DFT results

formula	space group	theory	remark	EPC constant λ	λ$_{tr}$ along the a axis	transport electron-phonon coupling constant λ$_{tr}$ along b	transport EPC constant λ$_{tr}$ (c axis)	logarithmic average phonon frequency ω$_{log}$ [meV]
YCoGe$_{2}$	Cmcm, No. 63	PBEsol	not checked against measurements	0.396	0.376	0.402	0.387	14.4